| Formula | Symmetry | Case | Theory | Remark | Al 2p core-level shift relative to the perfect crystal [eV] |
|---|---|---|---|---|---|
| α-alumina | R-3c, #167 | substitutional vanadium impurity at the Al site, charge +2, atom: Al with 6 O at 1.81 to 2.09 Å, 2.9 Å from the defect | HSE06 ΔSCF on r²SCAN geometries | such values missed their lab check, which had only other elements | 0.90 |